First-principles data

Hg2C2S3I4 (P21/c) by r2SCAN+rVV10 -> hole band mass in a direction inclined at 5° to [100] 5.2 m₀, hole effective mass along the b axis 6.3 m₀, hole effective mass mh* at 5° from the (001) normal 29 m₀
Ba2Cu2P2Te2O13 (C2/c) by r²SCAN -> mh* (∥ c) 2.0 m₀, hole effective mass perpendicular to the bc plane 15 m₀